Q: What does PBEsol give for a (010) film of Y6C2NTe3 (about 11 Å thick ({11-20} on the underlying hexagonal axes))?
A: The cell parameter a is 6.522 Å, the b is 7.214 Å, the average nearest-neighbor distance is 2.523 Å and the thickness d from the bottommost to the topmost atom is 10.33 Å.

Task: estimate the PBEsol result for a (11-20)-oriented surface of AsBiK6 (P-6m2) (slab thickness = 8.9 Å).
Answer: γ_surf 0.27 J/m^2